clean (111) surface of iridium, O atom (bonded to C, and to Ir of the surface) of intact adsorbed HCOOH, adsorption density 0.98 nm⁻²; PBEsol ΔSCF on r2SCAN+rVV10 geometries; O 1s BE (vs. E_F, one-point calibration to experiment): 532.26 eV
Ag interstitial in a-Ti42Si8N50, seeded in the largest open-volume sites and relaxed, site-averaged; DFT-r2SCAN (remark: a learned potential made the glass); q_Bader(Ag) at the energy minimum: -0.06 e; V_B(Ag), relaxed site: 19.5 Å3; on-site magnetic moment of silver in its relaxed configuration: 0.0 Bohr magnetons; shortest interatomic distance from Ag after relaxation: 2.33 Å
amorphous InGaZnO4 of low density (5.53 g/cm³), O atom (bonded to 1 Ga and 3 Zn; 3.00 Å from the defect) at an O vacancy (charge 0; the missing O was bonded to 1 In, 1 Ga and 1 Zn; nearest metals Ga at 1.5 Å, Zn at 1.7 Å, In at 2.1 Å, Ga at 2.8 Å and Ga at 3.3 Å); DFT-r2SCAN (remark: not checked against measurements; a learned potential made the glass; with the core hole its sign may differ); initial-state O 1s core-level binding energy shift relative to the O average in the defect-free film: 0.30 eV; ΔE_B(O 1s, initial state) with respect to the same site in the defect-free cell: 0.04 eV
rock-salt polymorph of MgO, (111)-oriented film, in-plane lattice constants fixed to those of TiN, space group R-3m; r2SCAN+rVV10 (remark: not checked against measurements; functionals give different space groups); fraction of O character at the top of the valence band: 0.98; oxygen character of the conduction-band-edge states: 0.51; magnesium character of the conduction-band-edge states: 0.49
amorphous indium gallium zinc oxide with an atomic ratio of In:Ga:Zn = 1:3:6, O atom (of a hydroxyl; neighbours Ga at 1.89 Å (which has 4 O), Zn at 2.00 Å (4 O); H at 0.969 Å; 0.97 Å from the defect) at interstitial H (charge +1; as a hydroxyl; nearest metals Ga at 2.4 Å, Zn at 2.4 Å, Ga at 2.6 Å, In at 2.9 Å and Ga at 3.1 Å), convolved with a 1 eV broadening function, energies calibrated on the observed peak of ZnO; r2SCAN with a full core hole (remark: not checked against measurements; a learned potential made the glass); oxygen K-edge photoabsorption cross section at peak 1 of 2: 1.29 Mb; σ_peak (O K-edge, 2nd of 2 peaks): 1.16 Mb
free pair of neutral lithium and lutetium atoms, zero of energy at infinitely separated atoms, lowest electronic state obtained; scalar-relativistic Hartree-Fock (remark: not checked against measurements); interatomic potential at 1.5 Å: 5.577 eV; interatomic potential at 1.6 Å: 4.080 eV; interatomic potential at 1.8 Å: 2.212 eV; interatomic potential at 2 Å: 1.118 eV; interatomic potential at 2.2 Å: 0.453 eV; interatomic potential at 2.4 Å: 0.086 eV
gas-phase reaction B(NiPr2)3 → B(NHiPr)(NiPr2)2 + propene; r2SCAN-D4//PBE0-D3(BJ) (remark: not checked against measurements); enthalpy of reaction at 298 K: 33.6 kJ/mol
OH⁻-induced rupture of the Si–Cl bond of SiCl2(OH)-Cl in aqueous media, 3 added explicit waters, c(etchant) = 1 mol/L, along the associative path; ωB97M-V/C-PCM//B3LYP-D4 (remark: this method missed its lab check); Gibbs free energy of the reactant complex relative to the separated reactants at 25 °C: -58.6 kJ/mol; activation free energy from the separated reactants to the first transition state (Si–O bond formation) at 25 °C: -4.2 kJ/mol; Gibbs free energy of the intermediate (adduct) relative to the separated reactants at 25 °C: -5.5 kJ/mol; ΔG‡ of TS2 (Si–Cl scission with 3 H transfers, 25 °C) measured from the separated reactants: -1.8 kJ/mol; ΔG of the product complex vs. separated reactants (25 °C): -149.1 kJ/mol
amorphous indium gallium zinc oxide with an atomic ratio of In:Ga:Zn = 1:4:1, O atom (bonded to 2 In and 2 Ga at 1.95 to 2.29 Å), no defects, quench #2; r2SCAN with semicore states (remark: such values missed their lab check; a learned potential made the glass); ¹⁷O C_Q: -2.53 MHz
reaction MoCp2* + O* → Mo(Cp)* + cyclo[CH(O)CHCHCHCH]* on Mo(321); harmonic transition-state theory on RPBE//rev-vdW-DF2 (remark: the barrier may be far too high, as the path may not begin at the reactant's lowest pose; only an estimate, as no saddle converged); log10 of the site-normalized forward rate constant in s⁻¹ at unit coverages, 200 °C: -15.9; log10 of the site-normalized forward rate constant in s⁻¹ at unit coverages, 300 °C: -10.7; log10 of the site-normalized forward rate constant in s⁻¹ at unit coverages, 400 °C: -7.0; log10(k_rev/s⁻¹) at 300 °C, per site at unit coverages: 2.2
interstitial Mo in a-SiCN:H with 39 at.% H, charge state +2, E_F at midgap, averaged over the lowest-energy site of each cell; r2SCAN+rVV10 on r2SCAN geometries (remark: not checked against measurements; the glass is a bond-switching model; the glass settled further in some cells); solution energy relative to bulk Mo: 5.12 eV; solution energy relative to an isolated Mo atom: -0.86 eV
bond scission of adsorbed CH3CHC that gives CH2CHC* and H* on ruthenium (0001); r2SCAN+rVV10//rev-vdW-DF2 (remark: not checked against measurements); reaction energy E_rxn, non-interacting separate adsorbates: -0.31 eV
surface reaction SiCl3N(C(CH3)(NCH(CH3)2))(CH(CH3)2)(ads) → iPr-amd(ads) + SiCl3(ads) on the Ni/Si termination of NiSi(111), iPr-amd: N,N'-diisopropylacetamidinate; optB88-vdW//rev-vdW-DF2 (remark: not checked against measurements; a lower, chelated state may have been missed); reaction energy E_rxn, non-interacting separate adsorbates: -1.60 eV
interstitial N segregated to the (103)[010] STGB of C11b-structured WSi2, 1.00 nm² per solute atom; DFT-PBEsol (remark: not checked against measurements); lowest segregation energy relative to an interstitial site in bulk WSi2 (negative = favored): -1.41 eV
AlN(0001), with NH2 on three in four of the top Al atoms and NH3 on the rest, carrying the product of Ru(tmm)(CO)3 → Ru(tmm)(CO)2* + CO, reaction Ru(tmm)(CO)2* + H2 → Ru(tmm)(CO)(H2)* + CO, lateral cell area: 1.00 nm²; optB88-vdW//r2SCAN+rVV10 (remark: not checked against measurements; the polar slab has an unscreened field; the precursor's own reaction is doubtful; the reference surface relaxed to a lower form); ΔE‡ relative to the separated reactants: 1.99 eV; E(adsorbed products) − E(separated reactants): 1.31 eV; overall reaction energy, separated reactants to separated products: 1.55 eV; desorption energy E_des of the gas-phase product: 0.24 eV
α-cristobalite SiO2(101) surface with 4.9 single silanol groups per nm², band of the O-H stretch of hydrogen-bonded OH bonded to Si (the lower in wavenumber of 2 such; one mode per cell) at the reacting site after the step O-SiH3* + H2O → O-SiH2(OH)* + H2 (earlier: SiH3(NiPr2) binds at O-H and loses NiPr2 as HNiPr2), lateral cell size 1.6 nm²; r2SCAN+rVV10 (remark: such values missed their lab check in r2SCAN+rVV10; the product may have lower forms; rough for a hydrogen-bonded group); anharmonic wavenumber ν̃_anh (Morse approximation): 3186 cm^-1
gaseous ScS⁻, anion of: scandium monosulfide; ωB97M-V//ωB97X-D3(BJ); ground-state 2S + 1 value: 1
HI adsorbed on TiN(111) with a full monolayer of NH at the next N lattice sites, associative (non-dissociative) adsorption at 1.08 nm⁻²; r2SCAN+rVV10 (remark: not checked against measurements; an idealized termination; at best metastable, as a reacted form is lower in r2SCAN+rVV10); E_ads (negative for stable adsorption): -0.36 eV
amorphous InAlO_x with In/Al = 2/1 (atomic ratio); DFT-r2SCAN (remark: a learned potential made the glass; not checked against measurements); proportion of In atoms with CN = 4: 5 %; proportion of In atoms with CN = 5: 44 %; proportion of In atoms with CN = 6: 49 %; proportion of In atoms with CN = 7: 2 %
[IrCl(H2O)5]3+ cation in aqueous media, octahedral structure, 2S + 1 = 2; B3LYP-D4/C-PCM with no outer waters; Ir–Cl bond length: 2.247 Å; minimum Ir–O(H2O) bond distance: 2.011 Å; length of the longest iridium–water bond: 2.056 Å
orthorhombic Hf0.5Zr0.5O2 between TiN(111) electrodes with 5.6 more O per nm², added C atom (bonded to 3 Ti at 2.08 to 2.21 Å and 2 Hf at 2.12 to 2.24 Å; 1.4 Å outside the electrode's outer plane that the polarization points towards) at interstitial C (1.4 Å outside the electrode's outer plane that the polarization points towards) in a stack; r2SCAN ΔSCF (remark: atoms' shifts narrowly missed their lab check; one small model of the interface; the oxide has a head-to-head domain wall; includes a wider rearrangement of the stack; the oxide's binding energies are probably too high); C 1s BE (vs. E_F, calibrated to one measured line): 282.12 eV
hydroxylated m-ZrO2(-111) at a bridging OH coverage of 4.5 nm⁻², surface O atom (bonded to 2 Zr, and to Si of the adsorbate; 0.3 Å below the adsorbate-free surface's top heavy atom) beside the adsorbed product of the step O-H* + SiMe3(NMe2) → O-SiMe3* + HNMe2, adsorption density 0.75 nm⁻²; r2SCAN on r2SCAN+rVV10 geometries (remark: the product may have lower forms); Q_Bader of O (ground state): -1.51 e; Bader charge of O with the core hole (hole charge included): -0.90 e
native oxide of Co metal (wurtzite CoO(0001) model, 5.7 bridging OH groups per nm²), reaction HfCl4 → HfCl3* + Cl* at a full inhibitor layer of acetylacetone (enol) (bound by Hacac + OH* → C5H7O2* + H2O; 2.8 per nm²), lateral cell area: 1.40 nm²; HSE06-D3(BJ)//r2SCAN+rVV10 (remark: not checked against measurements; an unconfirmed saddle); ΔE‡ relative to the separated reactants: -2.79 eV; E_TS(inhibited) − E_TS(uninhibited), each at its best site: 0.18 eV
H2SO4-induced splitting of SiF3-OSi(OH)3 (SiO2 model cluster) at its Si–O bond under aqueous conditions, 1 M pre-complexed etchant, +3 explicit H2O, associative route; LC-ωPBE-D3(BJ)/SMD//B3LYP-D4 (remark: this method missed its lab check; the change with temperature is unreliable); log10 of the reaction rate per bond in 1/s from the Eyring equation at 80 °C with the preassociated etchant complex at 1 M: 2.1; log10 of the reaction rate per bond in 1/s from the Eyring equation at 160 °C with the preassociated etchant complex at 1 M: 2.0
Pt(CH3COCHCOCH3)2 in solid form, crystalline molecular solid, P-1 symmetry, primitive-cell Z = 1; PBE0-D4//rev-vdW-DF2 (remark: the same calculation in rev-vdW-DF2 missed its lab check on differences between like compounds); static sublimation energy without vibrational contributions: 121.9 kJ/mol; ΔH_sub(298 K): 116.8 kJ/mol; D4 vdW part of the vibrationless sublimation energy: 125.2 kJ/mol
ionization of C6H8N3O2⁻ to its conjugate base C6H7N3O2²⁻ and H⁺ in aqueous solution, ligand, in any protonation state: L-histidinate; ωB97M-V/C-PCM//B3LYP-D4 with no outer waters and a literature proton hydration energy (remark: the same calculation in ωB97M-V/SMD missed its lab check); −log K_a at 25 °C: 18.7
fluorinated β-phase Ga2O3(010) with 11.6 F per square nanometre, ligand transfer F* + SiCl4 → Cl* + SiFCl3, which hands Cl to a top Ga atom (originally bonded to 3 F and 2 O), lateral cell area of 1.37 nm²; RPBE//r2SCAN+rVV10 (remark: not checked against measurements; the surface is metastable, as it has a lower form); reactant adsorption energy before reaction (negative means binding): 0.68 eV; ΔE from separated reactants to adsorbed products, prior to desorption: 0.51 eV
zinc-blende AlAs, Fe substituting for Al (Fe_Al), charge state 0, 5 unpaired spins; DFT-HSE06; distance between Fe and its 4 nearest As neighbours: 2.45 Å; force constant k of the Fe–As stretch (4 nearest As atoms): 5.4 eV/Å²
the gas-phase reaction SbH2(NEt2) → SbH3 + EtN=CHMe; PBE0-D3(BJ) (remark: not checked against measurements); enthalpy of activation, ΔH‡, at T = 298 K for one step: 249.2 kJ/mol; entropy change from reactants to transition state at 298 K and 1 bar, one step: -3 J/(mol K)
interstitial H near the interface of SiO2 on the polar faces of 4H-SiC, 1.6 Å into the amorphous SiO2 from interface 1, the Si face, (0001), of 4H-SiC against SiO2, bonded to 1 O at charge +1, bonded to 1 Si at charge -1; DFT-HSE06 (remark: one site in one model); net spin moment, q = +1: 0.00 Bohr magnetons; nearest-neighbor distance of the H atom, to O, charge state +1: 1.012 Å; Q(H) from IAO analysis, charge state +1: 0.41 e
clean C54-TiSi2(001) surface, reaction Ru(tmm)(CO)3 → Ru(CO)3* + tmm* (Ru(tmm)(CO)3 = tricarbonyl(trimethylenemethane)ruthenium) at a full inhibitor layer of bis(dimethylamino)dimethylsilane (bound by SiMe2(NMe2)2 → SiC4H12N* + C2H6N*; 1.3 per nm²), less one molecule per cell,, lateral cell area 1.57 nm², under 10 Pa of gas; transition-state theory on rev-vdW-DF2//r2SCAN+rVV10 (remark: not checked against measurements; an upper limit; other bonds change too; the slab has a lower form; with estimated vibrations); base-10 logarithm of the per-site net rate in s⁻¹ at 150 °C, assuming no competing reactions: 4.2; base-10 logarithm of the per-site net rate in s⁻¹ at 250 °C, assuming no competing reactions: 4.2; base-10 logarithm of the per-site net rate in s⁻¹ at 350 °C, assuming no competing reactions: 4.1
gaseous WSF3⁻, singlet, anion of: trifluorosulfidotungsten; ωB97X-D3(BJ); largest F–W–S bond angle: 154 deg